- Nb2ZrHfO8 in C222: MACE-MPA-0 (machine-learned potential) volume 13.9 Å³ per atom